Formula & Symmetry & Case & Functional & Result \\
\hline
SnSi7 & P-4m2 & - & GFN1-xTB (tight binding) & shear modulus (Hill average) 38.53 GPa; Young's modulus (Hill average) 99.86 GPa; elastic constant C11 139.7 GPa; elastic constant C12 40.14 GPa; elastic constant C13 63.04 GPa; elastic constant C33 122.5 GPa \\
PtAuO2 & P2/m & - & DFT-r2SCAN & shortest distance from Au to its first shell of neighbours 1.997 Å; longest distance from Au to its first shell of neighbours 3.428 Å \\
C14H14Cl2N2OZn & P-1 & - & HSE06+D3 & calculated smallest direct gap 2.855 eV \\
ZrCrSe4 & P2/m & - & r2SCAN+rVV10 & mean distance from the Cr site to its 6 nearest neighbours 2.540 Å \\
Ga2Ge3S3Te3 & R3m & - & DFT-HSE06 & density of states within about 0.4 eV of the Fermi level 0.165 states/eV per atom \\
AuScTe2 & I-42d & - & DFT-PBEsol & calculated band gap 0.94 eV \\
Mo2MnNi2Al10 & Cm & - & DFT-PBE & lattice constant a 5.146 Å; lattice constant b 17.27 Å; lattice constant c 5.072 Å; β of the conventional cell 97.80 ° \\
PuSe2 & P4/nmm & +1.5% biaxial strain in the (001) plane, other dimensions held & DFT-PBEsol & magnetic moment 1.65 μB/atom \\